monoclinic Sr2PbS3 (C2/c) by DFT (r2SCAN) → computed bandgap 2.94 eV
orthorhombic WV2IrO8 (1 0 0) (Imm2), t_film = 9.8 Å by hybrid DFT (HSE06) → average DOS within approximately ±0.2 eV of the Fermi level 0.053 states/eV per atom, spin polarization ratio near the Fermi energy -61.95 %, largest local magnetic moment (spin contribution) 1.592 μ_B
hexagonal TiVInC (11-20) (P63mc), t_film = 6.1 Å by DFT (r2SCAN) → average DOS within approximately ±0.2 eV of the Fermi level 0.595 states/eV per atom
tetragonal Fe4Co3Pd (I41/amd) by DFT (r2SCAN) → elastic stiffness constant C13 158.8 GPa, elastic stiffness constant C33 241.9 GPa, elastic stiffness constant C44 122.1 GPa, largest local magnetic moment (spin contribution) 3.174 μ_B, Poisson's ratio (Voigt–Reuss–Hill average) 0.323, longitudinal acoustic velocity (polycrystalline average) 5.757 km/s